With r2SCAN+rVV10, we obtain for bis(ethylcyclopentadienyl)ruthenium adsorbed on a full inhibitor layer of 1,3-diisopropylimidazol-2-ylidene (bound by IiPr → IiPr*; 1.3 per nm²) on bare (111) face of copper (simulation cell cross-section 1.48 nm²) a minimum molecule–inhibitor H–H distance of 2.14 Å, a vertical position of the precursor's Ru atom relative to the topmost non-hydrogen atom of the unperturbed layer, positive above of 1.8 Å and a net Bader charge of the adsorbed molecule of -0.02 e.
With transition-state theory on optB88-vdW//r2SCAN+rVV10, we obtain for the reaction O-[C5H13O2Si]* + Hf(NEtMe)4 → O-Hf(NEtMe)3* + [C5H13O2Si]NEtMe* (Hf(NEtMe)4 = tetrakis(ethylmethylamido)hafnium) at a full inhibitor layer of trimethoxy(propyl)silane (bound by Si(nPr)(OMe)3 + H* → SiC5H13O2* + CH4O; 2.5 per nm²), less one molecule per cell, on amorphous HfO₂ with 6.7 OH/nm² (supercell area 1.19 nm², p_gas = 10 Pa) (remark: not checked against measurements; a by-product's leaving isn't counted; an unconfirmed saddle; crowded by its periodic images; one patch of a glass that a learned potential made; other bonds change too; the product can fall back, so it assumes a further step that takes 1 s; with estimated vibrations) a log10 of the net rate per site in s⁻¹ at 250 °C, ignoring competing reactions of -13.7 and a log10 of the net rate per site in s⁻¹ at 350 °C, ignoring competing reactions of -14.4.
Calculations on H2 adsorbed on amorphous WO₃ with 4.1 OH/nm² (native-oxide model for W) after O-H* + MoOCl₄ → O-MoOCl₃* + HCl (simulation cell cross-section 1.46 nm²) with optB88-vdW//r2SCAN+rVV10 (remark: not checked against measurements; one patch of a glass that a learned potential made; the precursor's own reaction is doubtful; the reference surface relaxed to a lower form) yield a molecular E_ads, negative for exothermic adsorption of -0.14 eV.
Calculations on HfCl4 adsorbed on a full inhibitor layer of benzenethiol (bound by PhSH → C6H5S* + ½ H2; 1.9 per nm²), less one molecule per cell, on bare (0001) face of ruthenium (simulation cell cross-section 1.57 nm²) with transition-state theory on rev-vdW-DF2//r2SCAN+rVV10 (remark: not checked against measurements; with estimated vibrations) yield an Arrhenius E_a for molecular desorption at 250 °C of 2.46 eV, a common logarithm of k_des in s⁻¹ for the molecularly adsorbed species leaving intact at 150 °C of -11.8, a common logarithm of k_des in s⁻¹ for the molecularly adsorbed species leaving intact at 250 °C of -6.1 and a common logarithm of k_des in s⁻¹ for the molecularly adsorbed species leaving intact at 350 °C of -2.3.
With r2SCAN+rVV10, we obtain for the reaction Ge-H* + Si2H6 → Ge-SiH2(SiH3)* + H2 on H/Ge(100)-(2×1) at one H per dimer atom (simulation cell cross-section 1.28 nm²) (remark: other bonds change too) a length of the new Si-Ge bond in the product of 2.38 Å.
Calculations on the reaction O-[C3H9Si]* + Mo(MeCp)(CO)2(NO) → O-Mo(CO)2(NO)* + [C3H9Si]MeCp (Mo(MeCp)(CO)2(NO) = dicarbonyl(methylcyclopentadienyl)(nitrosyl)molybdenum) at a full inhibitor layer of (dimethylamino)trimethylsilane (bound by SiMe3(NMe2) + H* → SiC3H9* + C2H7N; 2.8 per nm²), less one molecule per cell, on amorphous SiO₂ with 4.1 OH/nm² (simulation cell cross-section 1.45 nm²) with HSE06-D3(BJ)//r2SCAN+rVV10 (remark: not checked against measurements; a higher saddle may lie on the way; an unconfirmed saddle; one patch of a glass that a learned potential made; the slab has a lower form) yield a ΔE_TS (vs. separated reactants) of 3.10 eV and an E_a from the adsorbed state of 3.90 eV.
Calculations on the reaction Co(CO)2* + H2 → CoH(CO)2* + H* (with that H on an atom that held the fragment) on TiN(111), with a full layer of O in the places of the next N, and H on one O in three, carrying the product of O-H* + CoCp(CO)2 → O-Co(CO)2* + CpH (supercell area 0.93 nm², p_gas = 10 Pa) with transition-state theory on optB88-vdW//r2SCAN+rVV10 (remark: not checked against measurements; includes a rearrangement of the surface; the precursor's own reaction is doubtful; with estimated vibrations) yield a log10 of the rate constant from the adsorbed state in s⁻¹ at 250 °C of 6.5.
Calculations on bis(ethylcyclopentadienyl)ruthenium adsorbed on amorphous Al₂O₃ bearing 7.2 fluorine atoms per square nanometer (supercell area 1.11 nm², p_gas = 10 Pa) with transition-state theory on optB88-vdW//r2SCAN+rVV10 (remark: not checked against measurements; one patch of a glass that a learned potential made; the slab has a lower form) yield a base-10 logarithm of the equilibrium fractional coverage of the intact adsorbate at 250 °C, without reactions of -1.1.
Calculations on the reaction O-H* + Ru(tmm)(CO)3 → O-Ru(CO)3(tmm·H)* (Ru(tmm)(CO)3 = tricarbonyl(trimethylenemethane)ruthenium) at a full inhibitor layer of bis(dimethylamino)dimethylsilane (bound by SiMe2(NMe2)2 + H* → SiC4H12N* + C2H7N; 2.0 per nm²) on amorphous MoO3 with 4.1 OH per nm² (a model of molybdenum's native oxide) (1.46 nm² cell) with r2SCAN+rVV10 (remark: not checked against measurements; one patch of a glass that a learned potential made) yield an energy of the adsorbed products relative to the separated reactants of -0.11 eV.
With transition-state theory on rev-vdW-DF2//r2SCAN+rVV10, we obtain for W(CO)6 adsorbed on a full inhibitor layer of butanethiol (bound by BuSH → C4H9S* + ½ H2; 6.1 per nm²), less one molecule per cell, on bare W(110) (1.48 nm² cell, gas at 10 Pa) (remark: not checked against measurements; the reference layer relaxed to a lower form; with estimated vibrations) a base-10 logarithm of the equilibrium fractional coverage of the intact adsorbate at 250 °C, without reactions of -9.1.
Calculations on MoCl5 adsorbed on hydrogen-passivated Si₀.₅Ge₀.₅(100)-(2×1) surface with a single H on every dimer atom (simulation cell cross-section 1.22 nm²) with transition-state theory on optB88-vdW//r2SCAN+rVV10 (remark: not checked against measurements; one random arrangement of the alloy) yield an Arrhenius E_a for molecular desorption at 250 °C of 0.89 eV, a common logarithm of k_des in s⁻¹ for the molecularly adsorbed species leaving intact at 150 °C of 6.0, a common logarithm of k_des in s⁻¹ for the molecularly adsorbed species leaving intact at 250 °C of 8.1, a common logarithm of k_des in s⁻¹ for the molecularly adsorbed species leaving intact at 350 °C of 9.4 and a common logarithm of k_des in s⁻¹ for the molecularly adsorbed species leaving intact at 450 °C of 10.4.
Calculations on the reaction Si-H* + Hf(NEtMe)4 → Si-NEtMe* + HfH(NEtMe)3 (Hf(NEtMe)4 = tetrakis(ethylmethylamido)hafnium) on fully H-covered 4H-SiC(0001) with one adatom on each top Si site (supercell area 1.56 nm², p_gas = 10 Pa) with transition-state theory on r2SCAN+rVV10 (remark: this method missed its lab check on sticking probabilities; a lower path may exist; on the hexagonally stacked one of this polytype's two terraces; with estimated vibrations) yield a log10 of the prefactor of the reaction from the adsorbed state in s⁻¹ at 250 °C of 10.1 and a log10 of the rate constant from the adsorbed state in s⁻¹ at 250 °C of -15.7.